{"formula": "CuVS2", "sg": "P-3m1", "xc": "DFT-PBE", "remark": "not the ground state", "near-Fermi-level density of states (DOS, window half-width ≈ 0.2 eV) [states/eV per atom]": 0.967, "avg. Fermi velocity vF [10⁵ m/s]": 1.275, "spin polarization near the Fermi level [%]": 91.93, "max. atomic spin moment ms [μB]": 1.667}
{"formula": "Cs2ZnSnI6", "sg": "P4/m", "xc": "DFT-PBEsol", "conduction-band effective mass [m_e]": 0.36}
{"formula": "NbMoRuCo", "sg": "Pmmm", "case": "+0.5% biaxial strain in the (100) plane", "xc": "DFT-PBEsol", "near-Fermi-level density of states (DOS, window half-width ≈ 0.2 eV) [states/eV per atom]": 1.071, "avg. Fermi velocity vF [10⁵ m/s]": 4.438, "strain energy per atom [meV atom⁻¹]": 0.466, "average in-plane stress (σxx + σyy)/2 (tensile > 0) [GPa]": 1.317}
{"formula": "Ta4MoC5", "sg": "R-3m", "xc": "DFT (r2SCAN)", "formation energy [eV per atom]": -0.6}
{"formula": "yttrium oxide", "sg": "P6/mmm", "case": "relaxed from P-62m", "xc": "MACE-MPA-0+D3(BJ) (machine-learned potential)", "total energy with respect to the P-3m1 structure [meV atom⁻¹]": 210.9}
{"formula": "AlBAs2", "sg": "R3m", "case": "+3.6% strain along the [1-100] axis, no transverse cell relaxation", "xc": "HSE06@PBE", "calculated band-gap energy [eV]": 0.8}
{"formula": "MgSeO", "sg": "R3", "case": "lattice parameters set to MgTeO values", "xc": "HSE06@PBE", "calculated band-gap energy [eV]": 2.3}
{"formula": "HfTiCN", "sg": "R3m", "xc": "DFT-PBE", "calculated band-gap energy [eV]": 0.0}
{"formula": "SmGd", "sg": "P6_3/mmc", "xc": "DFT-PBEsol", "volume per atom [Å3/atom]": 33}
{"formula": "SnSi2C3", "sg": "Cmc21", "xc": "DFT (LDA)", "remark": "doubtful: it includes the strain energy of another functional's geometry", "formation energy [eV per atom]": 0.1}
{"formula": "NbP", "sg": "I41md", "xc": "DFT (LDA)", "volume per atom [Å3/atom]": 15}
{"formula": "corundum-type ferric oxide", "experiment": "ordered moment 4.9 μB (hematite, for Fe, bulk)", "xc": "optB88-vdW", "remark": "doubtful: the run may have ended in a false, metastable or unconverged electronic or spin state", "max. atomic spin moment ms [μB]": 3.050}
{"formula": "Pb2CuIn", "sg": "P4/mmm", "case": "lattice parameters set to Pt2CuIn values", "xc": "DFT-PBEsol", "mean nearest-neighbour distance [Å]": 2.754, "average of the 12 shortest interatomic distances from the Pb site [Å]": 2.781}
{"formula": "PtFeNi6", "sg": "Fm-3m", "case": "-1.5% biaxial strain in the (001) plane", "xc": "DFT-PBEsol", "near-Fermi-level density of states (DOS, window half-width ≈ 0.2 eV) [states/eV per atom]": 1.135, "spin polarization near the Fermi level [%]": -67.39, "max. atomic spin moment ms [μB]": 2.953, "strain energy per atom [meV atom⁻¹]": 5.050, "average in-plane stress (σxx + σyy)/2 (tensile > 0) [GPa]": -4.887}
{"formula": "RbN2", "sg": "I4/mmm", "case": "under biaxial strain of -0.75% in the (100) plane", "xc": "DFT-PBEsol", "c-axis length [Å]": 6.785, "ρ [g/cm^3]": 3.025, "mean nearest-neighbour distance [Å]": 1.718, "minimum first-shell distance around N [Å]": 1.174, "distance from N to its farthest first-shell neighbor [Å]": 1.174, "lattice strain perpendicular to the (100) planes [%]": 0.877}
{"formula": "Cs2SnPCl", "sg": "P-6m2", "case": "on the lattice of Cs2TiPCl", "xc": "DFT-PBEsol", "calculated band-gap energy [eV]": 0.0}
{"formula": "SiPb", "sg": "Fm-3m", "xc": "revPBE", "density of states at the Fermi level [states/eV per atom]": 0.619, "avg. Fermi velocity vF [10⁵ m/s]": 13.13}
{"formula": "MoSeTe", "sg": "P3m1", "case": "(0001) in-plane biaxial strain of +1.5%, no out-of-plane cell relaxation", "xc": "DFT-PBE", "calculated band-gap energy [eV]": 0.4}
{"formula": "cubic perovskite barium titanate", "case": "uniaxial strain ε = -1% along [111]", "experiment": "unstrained BaTiO3 (Pm-3m): band gap 3.41 eV (thermal gap from high-temperature equilibrium conductivity (above 600 C), conductivity minimum vs PO2)", "xc": "r2SCANh", "calculated band-gap energy [eV]": 2.8}
{"formula": "Ni6PSn2", "sg": "P-62m", "xc": "MACE-MPA-0 (machine-learned potential)", "formation energy [eV per atom]": -0.3}
{"formula": "KSn2Br5", "sg": "I4/mcm", "xc": "DFT-PBE", "volume per atom [Å3/atom]": 34}
{"formula": "SbB3N4", "sg": "Pmm2", "xc": "rev-vdW-DF2", "formation energy [eV per atom]": -0.1}
{"formula": "PtAu", "sg": "R-3m", "xc": "PW91", "near-Fermi-level density of states (DOS, window half-width ≈ 0.2 eV) [states/eV per atom]": 0.565, "avg. Fermi velocity vF [10⁵ m/s]": 6.563}
{"formula": "HfO2", "sg": "P42/nmc", "case": "+1.5% biaxial strain in the (001) plane", "xc": "DFT-PBEsol", "strain energy per atom [meV atom⁻¹]": 8.674, "average in-plane stress (σxx + σyy)/2 (tensile > 0) [GPa]": 8.823}